HfNi$_{3}$O$_{5}$ in P3
functional: r2SCAN+U
formation enthalpy: -2.1 eV atom⁻¹

FeSb3O6 in P63/mmc
functional: r2SCAN+U+rVV10
formation enthalpy: -1.2 eV atom⁻¹

Al2HfN3 in Cmc21
functional: r2SCAN
formation enthalpy: -1.4 eV atom⁻¹

AlB2P3 in Imm2
functional: r2SCAN
formation enthalpy: -0.4 eV atom⁻¹

HfGaN in Pm
functional: r2SCAN
formation enthalpy: -1.2 eV atom⁻¹

InTi2RuO5 in P21/c
functional: r2SCAN+U
formation enthalpy: -2.5 eV atom⁻¹

AlAu$_{6}$P$_{3}$ in P$\bar{4}$m2
functional: r2SCAN+rVV10
formation enthalpy: 0.0 eV atom⁻¹

ZrCuBa$_{2}$N$_{3}$ in P$\bar{1}$
functional: r2SCAN
formation enthalpy: -0.9 eV atom⁻¹

ScNiF$_{7}$ in Imma
functional: r2SCAN
formation enthalpy: -2.8 eV atom⁻¹

Na4MgIn2TiSe2S6 in C2/m
functional: HSE06
formation enthalpy: -1.2 eV atom⁻¹

Bi2IrTe5 in R-3m, no. 166
functional: r2SCAN+rVV10
formation enthalpy: -0.2 eV atom⁻¹

TaWCo4B2 in Amm2
functional: r2SCAN
formation enthalpy: -0.3 eV atom⁻¹